DFT results

rhombohedral Y4AgBiS8 (space group R3m, no. 160); r²SCAN+rVV10; electron band mass: 0.76 mₑ
rhombohedral Tl3NpSb3Se8 (space group R-3m, no. 166); r²SCAN+rVV10; electron band mass: 0.20 mₑ
trigonal RbScW2O8 (rubidium scandium double tungstate) (space group P-3m1, no. 164); r²SCAN; electron band mass: 1.30 mₑ
monoclinic C8H4Br6 (space group C2/c, no. 15); r²SCAN+rVV10; electron band mass: 3.00 mₑ
C18H16Cl2N4Pd (space group P-1); r²SCAN+rVV10; electron band mass: 28.00 mₑ
rhombohedral CaNiPt3O8 (space group R-3m, no. 166); r²SCAN+U; electron band mass: 2.00 mₑ
C12H8N2O6S (space group Pmn21); r²SCAN+rVV10; electron band mass: 4.20 mₑ
rhombohedral CsZr2(AsO4)3 (space group R-3c, no. 167); r²SCAN; electron band mass: 5.80 mₑ